Calculated properties

formula & space group & system & theory & theoretical band-gap energy [eV] \\
\hline
LuNaPo$_{2}$ & R$\bar{3}$m & +0.8% uniaxial strain along [11-20] & HSE06 & 1.69 \\